Within r2SCAN+rVV10, GaN(10-10) with one NH2 on each top Ga and one H on each top N, after 4.1 NH2 per nm² are replaced by F (0.99 nm² cell) (remark: from a provisional projection) is found to have an initial-state average ICOHP of the back bonds to N left unbroken, for surface Ga that gains 1 added F neighbours of -5.46 eV and a mean ICOHP of the intact Ga–N back bonds after modification, for surface Ga bonded to 1 added F of -5.67 eV.